Simulation summary

Q: What does optB88-vdW//rev-vdW-DF2 give for the reaction SiBr3* → SiBr2* + Br* on Si-terminated tetragonal WSi2(112) (remark: not checked against measurements)?
A: The energy of reaction with all species adsorbed separately is -0.42 eV.

Q: What does LDA on PBEsol geometries give for randomly placed Ni atoms on Al sites in Ni2Al3 [P-3m1] (3.0 per 100 lattice sites, or 5% of the Al sites)?
A: The Fermi-level DOS per atom is 0.35 states/(eV atom).

Q: What does rev-vdW-DF2 give for Ru(0001): cyclo[CCCH2CH2CCCH2CH]* → cyclo[CCCH2CH2CCCHCH]* + H* (remark: not checked against measurements)?
A: The energy of reaction with all species adsorbed separately is -0.28 eV.

Task: estimate the PBEsol ΔSCF on r²SCAN+rVV10 geometries result for a Hf atom (in C12H34HfN4; bonded to 4 N, and to O of the surface) of reacted Hf(NEtMe)4 (turned into C12H34HfN4 (with H2 from the slab, on O)) on α-cristobalite SiO2(101) with 4.9 single silanols per nm² (coverage 0.61 per nm²) (remark: its lab check passed, but had no case like this; its calibration, in a metal, may not carry over; other products may be lower; less sure for a transition metal in a compound).
Answer: Hf 4f7/2 binding energy (referenced to the vacuum level of the adsorbate-free surface, calibrated to one measured line) 21.55 eV

Task: estimate the HSE06//r²SCAN+rVV10 result for the removal of one surface atom as SiH4(g) on 4H-SiC(0001), with one H on each top Si atom, after adsorbing 4.1 H per nm² (0.98 nm² cell) (remark: not checked against measurements; a rebuilt layer, which a real surface needn't reach; an upper bound; on the hexagonally stacked one of this polytype's two terraces).
Answer: ΔE_rem (minimum over sites found, any ligands supplied by the surface) 1.38 eV

Task: estimate the DFT-PBEsol result for diffusion of the O vacancy along the (100) twin boundary in monoclinic HfO2 (charge +2) (remark: not checked against measurements; no finite-size charge correction).
Answer: migration activation energy E_a,m parallel to [010] 0.93 eV, migration activation energy E_a,m parallel to [001] 0.77 eV and minimum migration barrier over directions, relative to the bulk value 0.00 eV

Q: What does CCSD(T)//ωB97X-D3(BJ) give for the gas-phase ion-pair formation e⁻ + Si(NEt2) → Si⁻ + NEt2⁺ (rearranged) + e⁻ (remark: not checked against measurements)?
A: The thermochemical onset at 0 K is 7.61 eV.

Task: estimate the ωB97M-V//ωB97X-D3(BJ) result for the gas-phase dissociation SiHMe3⁺ → SiHMe2 + CH3⁺ (remark: not checked against measurements).
Answer: fragmentation energy at 0 K 4.07 eV